Computed values

When Ni₃S₈ (R3̄, rhombohedral) is calculated with r2SCAN meta-GGA, the magnetic moment is 0.10 μB per atom.
We ran r2SCAN+rVV10 on K2Er2NpSe6 (C2/m) and found that its distance to the next valence band of its spin is 0.03 eV.
When Y₂MnIr₄Ga₃ (P4̄m2, tetragonal) is calculated with r2SCAN meta-GGA, the nearest neighbours (Ir–Ga) is 2.43 Å, the nearest neighbours (Mn–Ir) is 2.50 Å and the nearest neighbours (Y–Ga) is 3.16 Å.
When Rb₄P₃ (Cmcm, orthorhombic) is calculated with r2SCAN+rVV10, the electron density of states mass is 2.6 m_e, the effective density of conduction states at 300 K is 1.1e+20 per cm³, the distance to the next conduction band of its spin is 0.00 eV, the hole mass is 2.9 m_e, the hole density of states mass is 3.8 m_e and the effective density of valence states at 300 K is 1.8e+20 per cm³.
When U₂Ta₆O₁₉ (Cmcm, orthorhombic) is calculated with r2SCAN+U, the density is 8.94 g/cm³.
We ran HSE06 hybrid DFT on Rb₂Ce₂CdSe₆ (C2/m, monoclinic) and found that its theoretical band gap is 1.88 eV.
When Na3MnNp2Se6 (C2/m) is calculated with HSE06 hybrid DFT, the theoretical least direct gap is 1.56 eV.
When Nb₃Rh₂Au (P4/mmm, tetragonal) is calculated with r2SCAN meta-GGA, the mean Bader charge (Nb) is 1.00 e, the mean Bader charge (Rh) is -1.03 e and the mean Bader charge (Au) is -0.94 e.
We ran r2SCAN+rVV10 on Fr2NaBiBr6 (Fm-3m) and found that its bulk modulus is 20 GPa.
When KTlCuBr6 (P1) is calculated with HSE06 hybrid DFT, the theoretical band gap is 2.17 eV.
When La6In2Sb (P-62m) is calculated with r2SCAN meta-GGA, the states at the Fermi level is 0.82 per eV per atom.
We ran r2SCAN+rVV10 on Fr2CaAt4 (I4/mmm) and found that its field gradient Vzz (Fr) is -3.17 ×10²¹ V/m², its field gradient's asymmetry (Fr) is 0.00, its field gradient Vzz (Ca) is -0.43 ×10²¹ V/m², its field gradient's asymmetry (Ca) is 0.00, its quadrupole coupling size (Ca) is 0.421 MHz and its highest NQR line (Ca) is 0.090 MHz.
When Ca₈MgGa₂ (Immm, orthorhombic) is calculated with r2SCAN meta-GGA, the field gradient Vzz (Mg) is -1.13 ×10²¹ V/m², the field gradient's asymmetry (Mg) is 0.74, the quadrupole coupling size (Mg) is 5.44 MHz, the highest NQR line (Mg) is 1.50 MHz, the field gradient Vzz (Ga) is -5.28 ×10²¹ V/m² and the field gradient's asymmetry (Ga) is 0.27.
When C₇H₆N₂O₈ (C2, monoclinic) is calculated with r2SCAN+rVV10, the mean Bader charge (C) is 0.46 e, the mean Bader charge (H) is 0.49 e, the mean Bader charge (O) is -0.86 e and the mean Bader charge (N) is 0.35 e.
When Zr₂RhAl₃ (P6₃/mmc, hexagonal) is calculated with r2SCAN meta-GGA, the states at the Fermi level per eV per atom of its element (Zr 4d) is 1.03, the states at the Fermi level per eV per atom of its element (Rh 4d) is 0.64 and the states at the Fermi level per eV per atom of its element (Al 3p) is 0.19.
We ran r2SCAN meta-GGA on SrY₂Ag₂Al₇ (R3̄m, rhombohedral) and found that its states at the Fermi level per eV per atom of its element (Sr 4d) is 0.43, its states at the Fermi level per eV per atom of its element (Y 4d) is 0.94, its states at the Fermi level per eV per atom of its element (Ag 4d) is 0.045 and its states at the Fermi level per eV per atom of its element (Al 3p) is 0.27.